Calculated properties

Crystal  System  Theory  Remark  Result
amorphous Ga2O3 (a-Ga2O3)  O vacancy holding one H (charge 0; as H on metal; the missing O was bonded to 3 Ga; nearest metals Ga at 2.0 Å, Ga at 2.1 Å, Ga at 2.1 Å, Ga at 3.0 Å and Ga at 3.2 Å)  LAK on r2SCAN geometries  not checked against measurements; a learned potential made the glass; this form is never the stable one in HSE06  standard deviation of the full EPR spectrum due to In, Ga and H hyperfine splittings 145.4 mT; standard deviation of the full EPR spectrum due to In, Ga and H hyperfine splittings excluding the largest-contributing nucleus 3.7 mT; normalized participation ratio of the spin density (~180-atom cell) 0.023
non-crystalline In-Zn oxide of metal composition In:Zn = 1:1  O vacancy holding one H (charge 0; as H on metal; the missing O was bonded to 3 In; nearest metals In at 2.0 Å, In at 2.3 Å, Zn at 2.8 Å, In at 2.8 Å and Zn at 3.2 Å)  DFT (r2SCAN)  not checked against measurements; a learned potential made the glass; it may ionize in a larger cell; this form is never the stable one in HSE06  standard deviation of the full EPR spectrum due to In, Ga and H hyperfine splittings 297.1 mT; standard deviation of the full EPR spectrum due to In, Ga and H hyperfine splittings excluding the largest-contributing nucleus 16.0 mT; normalized participation ratio of the spin density (~160-atom cell) 0.055
non-crystalline In-Zn oxide of metal composition In:Zn = 2:1  O vacancy holding one H (charge 0; as H on metal; the missing O was bonded to 2 In and 2 Zn; nearest metals Zn at 1.8 Å, Zn at 2.1 Å, In at 2.5 Å, In at 2.8 Å and In at 3.1 Å)  LAK on r2SCAN geometries  not checked against measurements; a learned potential made the glass; it may ionize in a larger cell; this form is never the stable one in HSE06  standard deviation of the full EPR spectrum due to In, Ga and H hyperfine splittings 437.1 mT; standard deviation of the full EPR spectrum due to In, Ga and H hyperfine splittings excluding the largest-contributing nucleus 11.2 mT; normalized participation ratio of the spin density (~170-atom cell) 0.042
amorphous InGaZnO_x (In/Ga/Zn molar ratio 4/1/1)  O vacancy with one H 2.9 Å away (charge 0; as H on metal; the missing O was bonded to 3 In and 1 Zn; the metals nearest to the vacant site are In at 2.1 Å, In at 2.2 Å, Zn at 2.3 Å, In at 2.3 Å and In at 3.6 Å)  LAK on r2SCAN geometries  not checked against measurements; a learned potential made the glass; it may ionize in a larger cell; this form is never the stable one in HSE06  standard deviation of the full EPR spectrum due to In, Ga and H hyperfine splittings 307.3 mT; standard deviation of the full EPR spectrum due to In, Ga and H hyperfine splittings excluding the largest-contributing nucleus 46.4 mT; normalized participation ratio of the spin density (~170-atom cell) 0.067
amorphous InGaZnO_x (In/Ga/Zn molar ratio 2/3/1)  O vacancy holding one H (charge 0; with one electron trapped on metals)  DFT (r2SCAN)  not checked against measurements; a learned potential made the glass; such forms are almost never the stable ones; some sites may ionize in a larger cell; some sites aren't minima in HSE06; some sites have a separate and much higher structure than the next lower charge's  standard deviation of the full EPR spectrum due to In, Ga and H hyperfine coupling, averaged over 22 sites 239.7 mT; square root of the second central moment of the full In, Ga and H EPR hyperfine pattern, minimum over 22 sites 66.3 mT; total In, Ga and H hyperfine broadening of the ESR signal (1σ), highest of 22 sites 787.2 mT; site-to-site scatter (1σ, 22 sites) in the standard deviation of the entire EPR pattern arising from In, Ga and H hyperfine interactions 190.0 mT